{"compound": "slab model of the orthorhombic Pca21 Hf₀.₅Zr₀.₅O₂ (011) surface (free-standing, 8 cation layers)", "system": "polar axis c, Hf and Zr in alternate planes, with 1 × (O added as a peroxide) on each face per 37 Å² cell, faces named by its polarization as cut", "method": "LDA on r2SCAN+rVV10 geometries", "remark": "not checked against measurements", "energy of the crystal that it was cut from relative to the bulk monoclinic (P21/c) phase [meV per cation]": 43.3}
{"compound": "amorphous In-Zn oxide (In:Zn = 2:1)", "system": "In atom (bonded to 6 O; to 5 O without the defect; 2.96 Å from the defect) at an O vacancy holding two H (charge +2; as one H on metal and a hydroxyl; the missing O was bonded to 2 In and 2 Zn; nearest metals Zn at 2.2 Å, In at 2.2 Å, Zn at 2.3 Å, In at 2.6 Å and In at 2.9 Å)", "method": "r²SCAN", "remark": "not checked against measurements; a learned potential made the glass; includes a lasting rearrangement of the glass; without the cell's charged background, about 0.2 eV higher per unit of positive charge; with the core hole its sign may differ", "initial-state In 1s binding-energy shift (relative to its element's mean in the defect-free film) [eV]": 0.38, "initial-state In 1s binding-energy shift (relative to the same atom without the defect) [eV]": 0.11}
{"compound": "(111)-oriented CdF₂ surface", "system": "ligand transfer F* + SiHCl(CH3)2 → Cl* + SiHF(CH3)2, which hands Cl to a top Cd atom (originally bonded to 7 F), in-plane supercell area: 1.50 nm2", "method": "transition-state theory on RPBE//r2SCAN+rVV10", "remark": "r2SCAN+rVV10 missed its lab check on barriers; this method's largest rise lies between other states", "log10 of the rate of crossing the barrier in s⁻¹ (from the gas at 1 Torr, per free site, 150 °C)": -9.8, "log10 of the rate of crossing the barrier in s⁻¹ (from the gas at 1 Torr, per free site, 250 °C)": -7.8, "log10 of the rate of crossing the barrier in s⁻¹ (from the gas at 1 Torr, per free site, 350 °C)": -6.4}
{"compound": "ZrSiO₄", "space_group": "#141", "system": "substitutional lanthanum impurity at the zirconium site, charge -1, atom: Zr with 8 O at 2.12 to 2.39 Å, 3.7 Å from the defect", "method": "HSE06 ΔSCF on r2SCAN geometries", "remark": "such values missed their lab check, which had only other elements", "core-level Zr 3d binding-energy shift (relative to the perfect crystal) [eV]": -0.29}
{"compound": "amorphous In-Ga oxide (In:Ga = 1:5)", "system": "O atom (bonded to 1 In and 2 Ga at 1.86 to 2.22 Å), defect-free, quenched sample 6", "method": "LAK on r2SCAN geometries", "remark": "such values missed their lab check; a learned potential made the glass", "quadrupole coupling C_Q of ¹⁷O [MHz]": 4.56}
{"compound": "beta-Ga2O3", "space_group": "C2/m", "system": "N on O's site next to Zn on Ga's site, charge 0, on the O site with 3 Ga at 1.84 to 1.94 Å and the Ga site with 4 O at 1.84 to 1.87 Å", "method": "r²SCAN", "remark": "such values missed their lab check", "initial-state O 1s binding-energy shift from the perfect crystal (one atom 2.1 Å from the defect's centre) [eV]": 2.63, "initial-state O 1s binding-energy shift from the perfect crystal (one atom 2.3 Å from the defect's centre) [eV]": -0.46, "initial-state O 1s binding-energy shift from the perfect crystal (one atom 2.4 Å from the defect's centre) [eV]": -0.78, "initial-state O 1s binding-energy shift from the perfect crystal (one atom 2.6 Å from the defect's centre) [eV]": -0.55, "initial-state O 1s binding-energy shift from the perfect crystal (one atom 2.9 Å from the defect's centre) [eV]": -0.07, "initial-state O 1s binding-energy shift from the perfect crystal (one atom 3.1 Å from the defect's centre) [eV]": -0.02}
{"compound": "amorphous In-Zn-O with In:Zn = 5:1", "system": "O atom (neighbours In at 2.12 Å (which has 5 O), In at 2.17 Å (5 O), In at 2.22 Å (6 O)), defect-free quenched configuration #6, spectral broadening 1 eV, measured ZnO peak used as the energy calibration standard", "method": "r2SCAN with a full core hole", "remark": "such values missed their lab check; a learned potential made the glass", "onset of the O K-edge absorption (where the cross-section reaches 0.25 Mb) [eV]": 531.33, "centroid of the O K-edge absorption (over 528 to 548 eV) [eV]": 537.84, "peak energy of the O K-edge absorption (1st of 2 peaks) [eV]": 533.1, "peak energy of the O K-edge absorption (2nd of 2 peaks) [eV]": 539.1}
{"compound": "NH3 adsorbed on Mo(110) precovered with 2.3 (EtCp) per nm²", "system": "1.75 nm² cell", "method": "rev-vdW-DF2", "remark": "this method missed its lab check on clean surfaces; the clean surface's cell may differ in width", "change in adsorption energy from the clean surface (positive if weaker) [eV]": 0.60}
{"compound": "C", "space_group": "#227", "system": "substitutional palladium, charge -1, spin 3/2, about Td symmetry, nucleus: C with 4 C at 1.52 to 1.55 Å, 3.93 Å from the atom with the most spin, mean of 12 alike", "method": "r2SCAN on HSE06 geometries", "net spin on the atom (in its Voronoi cell) [electrons]": 0.031}
{"compound": "Sb₂Te₃", "space_group": "#166", "system": "tetradymite structure, stretched along [0001] under uniaxial stress", "method": "r2SCAN+rVV10", "remark": "this method missed its lab check", "ideal tensile strength (first peak of the true stress) [GPa]": 1.26, "ratio of the ideal strength to the Young's modulus": 0.050}
{"compound": "aqueous cleavage of the Si-As bond of SiH2(OH)-AsH2 (a cluster model of arsenic-doped silicon) by acid hydrolysis with H3O⁺", "system": "1 M etchant, 3 more waters treated explicitly, associative channel", "method": "DLPNO-CCSD(T)/CBS//B3LYP-D4 plus ωB97M-V/SMD solvation", "remark": "this method missed its lab check; probably too high, as the hydronium must stay beside the bond", "Gibbs energy barrier at 25 °C (largest rise from the reactants or any minimum reached first) [kJ/mol]": 93.3, "log10 of the Eyring rate per bond in s⁻¹ (25 °C, 1 mol/L of etchant)": -3.5}
{"compound": "Ta2N", "space_group": "P-3m1", "system": "free-standing 0.62 nm diameter [10-10] nanowire, 12 atoms per repeat, as Ta8N4", "method": "RPBE on rescaled r2SCAN geometries", "remark": "this method missed its lab check on elements' work functions", "work function [eV]": 3.63}